DFT results

[r²SCAN+rVV10] C2H5OH* on an otherwise adsorbate-free Ir(111) facet, 0.98 intact molecules per nm²: Bader charge on the adsorbate (net, positive for electron loss) = 0.09 e, ΔΦ_ads = -1.01 eV
[rev-vdW-DF2] CCHCHCC* on Al/Rh-terminated RhAl(110): Bader charge on the adsorbate (net) = -1.63 e, adsorption-induced work function change at a coverage of one adsorbate per 1.01 nm² = -0.39 eV, ω_max of the adsorbate (harmonic) = 3078 cm-1
[rev-vdW-DF2] cyclo[CCCH2CHCCCHCH2] adsorbed on Rh(211): Bader charge on the adsorbate (net) = -0.69 e, adsorption-induced work function change at a coverage of one adsorbate per 1.07 nm² = -0.57 eV, ω_max of the adsorbate (harmonic) = 2978 cm-1
[rev-vdW-DF2] CCCCO adsorbed on Mo(110): Bader charge on the adsorbate (net) = -2.30 e, adsorption-induced work function change at a coverage of one adsorbate per 1.12 nm² = 0.27 eV, ω_max of the adsorbate (harmonic) = 1453 cm-1
[rev-vdW-DF2] SiH2CH3 adsorbed on the W (110) facet: Bader charge on the adsorbate (net) = -0.44 e, adsorption-induced work function change at a coverage of one adsorbate per 1.14 nm² = -0.42 eV, ω_max of the adsorbate (harmonic) = 3035 cm-1
[r²SCAN+rVV10] atomic Br adsorbed on Si(100)-(2×1), with one H on each dimer atom, coverage 0.85 per nm² (remark: a bond of the surface opens): Bader charge on the adsorbate (net, positive for electron loss) = -0.71 e, adsorption-induced vacuum level shift = 0.16 eV, magnitude of the net Hirshfeld spin moment on the adsorbate = 0.01 Bohr magnetons
[r²SCAN+rVV10] H2 on clean monoclinic HfO2(-111), 0.76 intact molecules per nm²: Bader charge on the adsorbate (net, positive for electron loss) = 0.01 e, adsorption-induced vacuum level shift = -0.11 eV
[rev-vdW-DF2] BBB adsorbed on Al/Co-terminated CoAl(110): Bader charge on the adsorbate (net) = -1.10 e, adsorption-induced work function change at a coverage of one adsorbate per 0.91 nm² = 0.34 eV, ω_max of the adsorbate (harmonic) = 1210 cm-1
[r²SCAN+rVV10] atomic H adsorbed on α-cristobalite SiO2(101) with 4.9 NH2 per nm², at an adsorbate coverage of 0.61 per square nanometre (remark: the surface is metastable, as it has a lower form): Bader charge on the adsorbate (net, positive for electron loss) = 0.17 e, adsorption-induced vacuum level shift = 1.33 eV, magnitude of the net Hirshfeld spin moment on the adsorbate = 0.18 Bohr magnetons
[rev-vdW-DF2] adsorbed cyclic CCCH2CHCHCHCHCH on the IrAl(110) surface exposing both Al and Ir: Bader charge on the adsorbate (net) = -0.97 e, adsorption-induced work function change at a coverage of one adsorbate per 1.02 nm² = -0.87 eV, ω_max of the adsorbate (harmonic) = 3049 cm-1
[r²SCAN+rVV10] Hf(NEt2)4 adsorbed on bare Cu(111), 0.67 intact molecules per nm²: Bader charge on the adsorbate (net, positive for electron loss) = 0.01 e, ΔΦ_ads = -0.94 eV
[r²SCAN+rVV10] HF adsorbed on a free monolayer of MoS2, with one top S in 16 missing, coverage 0.72 per nm², intact: Bader charge on the adsorbate (net, positive for electron loss) = -0.07 e, adsorption-induced vacuum level shift = 0.32 eV